{"compound": "clean θ-TaN(0001) slab terminated in Ta", "system": "ordered monolayer of the thiol C18H38S (R-SH → RS* + ½ H2, R = octadecyl), surface density 4.48 molecules per nm², 1 in each cell", "method": "BEEF-vdW on rev-vdW-DF2 geometries", "remark": "not checked against measurements; the uncoated surface has a lower, rebuilt form", "grafting energy per molecule from the vapour onto the ungrafted surface (favourable when negative) [eV]": -3.59}
{"compound": "bare (0001) surface of β-Si3N4", "system": "band of the Si-N stretch of N bonded to two C and Si (mixed with the symmetric N-C stretch of CH3 bonded to N; one mode per cell) at the reacting site after the step SiMe3(NMe2) → SiMe3* + NMe2*, cell covering 1.5 square nanometres", "method": "r2SCAN+rVV10", "remark": "such values missed their lab check in r2SCAN+rVV10; the product may have lower forms", "vibrational frequency in the harmonic approximation [1/cm]": 718, "vibrational wavenumber in the harmonic approximation with hydrogen exchanged for deuterium [1/cm]": 671}
{"compound": "NiSi", "space_group": "Pnma, no. 62", "system": "freestanding 1.17-nm-thick (010)-oriented thin film, 7 atomic layers thick, top surface covered by an ordered chlorine overlayer at 3.5 atoms nm⁻², T = 300 K, current ∥ [100]", "method": "PBEsol on rescaled r2SCAN geometries", "remark": "not checked against measurements", "ballistic Landauer conductance per width [G₀/nm]": 7.79, "Sharvin conductance per unit cross section GSh/A [×10¹⁵ S/m²]": 0.518, "specific ballistic conductance (G/A) divided by its bulk value": 0.791, "(σ/τ)/(σ/τ)_bulk at equal constant τ": 0.528, "fraction of the adsorbate-free film's ballistic conductance along the same lattice direction": 0.863}
{"compound": "polar orthorhombic (Pca21) HfO2 with La on 6.25% of the cation sites and Nb on 6.25% of the cation sites", "system": "(001) film at -2% biaxial strain, one quasi-random Hf28La2Nb2O64 cell, uniform polarization reversal through the tetragonal structure", "method": "r2SCAN+rVV10", "anion switching displacement relative to the cations (mean) [Å]": 0.586, "path-averaged Z* per anion [e]": -2.03}
{"compound": "amorphous In-Zn oxide (In:Zn = 1:5)", "system": "interstitial H (charge -1; with two electrons trapped on metals)", "method": "r2SCAN meta-GGA", "remark": "not checked against measurements; a learned potential made the glass; without the cell's charged background, about 0.2 eV higher per unit of positive charge; with the core hole its sign may differ; most sites may ionize in a larger cell; some sites include a lasting rearrangement of the glass; most sites are probably less stable than at charge +1", "site-averaged initial-state chemical shift of the O 1s binding energy (mean for O up to 4 Å from the defect, OH groups excluded, relative to their own defect-free values, 24 defect sites) [eV]": -0.04, "minimum over 24 defect sites of the mean initial-state O 1s core-level binding-energy shift of non-hydroxyl O atoms within 4 Å of the defect, relative to the same atoms without the defect [eV]": -0.25, "defect-induced change in the average initial-state 1s binding energy of the same non-hydroxyl oxygen atoms within 4 Å of the defect (maximum across 24 sites) [eV]": 0.08}
{"compound": "wurtzite GaN", "system": "Mg-on-Ga substitution complexed with a Li-on-Ga substitution, total spin moment of 2 μB in the +1 charge state and 1 μB in the 0 charge state", "method": "r2SCAN + one-dimensional multiphonon theory with HSE06 coupling", "remark": "the same atoms are lower as another defect; the spin is unsure; from an extrapolated curve; other routes probably dominate; such values missed their lab check badly, and real capture can be far faster", "σp (direct multiphonon, 300 K, q = 0) [cm²]": 1.4e-19}
{"compound": "Ni3Si", "space_group": "Pm-3m, no. 221", "system": "bound Cl–vacancy pair, with the vacancy on the Si site,, chlorine absorbed from gaseous Cl2 at a site bordered by 12 Ni, counting the cost of creating the vacancy by moving one Si to its elemental phase", "method": "RPBE on rescaled r2SCAN geometries", "remark": "not checked against measurements", "solution energy without ZPE correction [eV]": 4.56, "solution energy including r2SCAN zero-point energy [eV]": 4.57}
{"compound": "A-La2O3", "system": "H interstitial defect complexed with an Y-on-La substitution, charge -1, Cs symmetry, local vibrational mode: the highest of 4", "method": "PBEsol at r2SCAN's lattice", "harmonic mode frequency ω (70-site supercell, Brillouin zone sampled at one point) [1/cm]": 970}